Calculated properties

DFT (r2SCAN) predicts that a CaIn$_{2}$HfO$_{6}$(01$\bar{1}$2) slab (space group #146) (outermost layer O, subsurface O and 2 In, from the bulk band edges) has an IP of 6.58 eV.
DFT (r2SCAN) predicts that a MgCN$_{2}$(10$\bar{1}$2) slab (space group #194) (outermost layer N, subsurface C, from the bulk band edges) has an IP of 6.19 eV.
hybrid DFT (HSE06) predicts that an ordered BaZr$_{0.5}$Ti$_{0.5}$O$_{3}$(100) slab (space group #225) (outermost layer ZrTiO$_{4}$, subsurface Ba$_{2}$O$_{2}$, from the bulk band edges) has an IP of 6.97 eV.
r2SCAN+rVV10 gives a Cs$_{6}$K$_{3}$AlSb$_{4}$(10$\bar{1}$2) slab (space group #194) (outermost layer half a plane of Cs, subsurface Sb, 2 K, Cs, 2 Cs, K, Al, 2 Cs, 2 Sb and 2 Sb, from the bulk band edges) an IP of 2.23 eV.
DFT (r2SCAN) gives a Ba$_{2}$Ru$_{7}$O$_{18}$(010) slab (space group #2) (outermost layer half a plane of RuO$_{2}$, subsurface O, from the bulk band edges) an IP of 5.58 eV.
hybrid DFT (HSE06) gives a Sc$_{2}$Se$_{3}$(131) slab (space group #15) (outermost layer Sc$_{2}$Se$_{3}$, subsurface Sc$_{2}$Se$_{3}$, from the bulk band edges) an IP of 5.59 eV.
DFT (r2SCAN) gives a Cu$_{2}$HgSiSe$_{4}$(112) slab (space group #121) (outermost layer 2 Se, subsurface Se, from the bulk band edges) an IP of 5.23 eV.
DFT (r2SCAN) predicts that a BaRh$_{2}$Ge$_{4}$S$_{6}$(100) slab (space group #61) (outermost layer S, subsurface Ge, from the bulk band edges) has an IP of 5.36 eV.